First-principles data

compound, space group, functional, remark, formation energy [eV/atom], experiment
Rb2LiSb, F-43m, HSE06, -, -0.37, -
BeCu2SiS4, I-42m, PET-OMAD-S (machine-learned potential), -, -0.64, -
CoSi, Immm, PBEsol, -, -0.55, "CoSi (FeSi type, P213): formation enthalpy = -24 kcal/mol, or -0.52 eV/atom"
BaSrCuO2Se, I4/mmm, LAK, doubtful: it includes the strain energy of another functional's geometry, -2.05, -
BaGeO3 (barium metagermanate), P212121, MACE-MPA-0 (machine-learned potential), -, -2.44, -
BeZnSi2Sb4, I-4, r2SCAN, -, 0.01, -
IrRh3In4, Im-3m, PBEsol, -, -0.33, -
Ru2GeGa, P4/mmm, LDA, -, -0.28, -
SbTeCl, P63mc, LDA, -, -0.54, -
KAgB2O4, Cm, r2SCAN, -, -1.95, -
Cs4Cu3AgPo4, I-42m, r2SCAN+D3(BJ)-ATM, -, -0.47, -
ordered MgAl0.75Ga0.25AsO, P1, MACE-MPA-0 (machine-learned potential), -, -1.45, -
ZrPd2Zn, P63/mmc, PET-OMAD-S (machine-learned potential), -, -0.67, -
SrLa2Ag, P4mm, SG4, -, -0.05, -
ZrTaAs2, P-6m2, LDA, doubtful: it includes the strain energy of another functional's geometry, -0.75, -
Cu7Ag, Fm-3m, r2SCAN-L, -, 0.07, -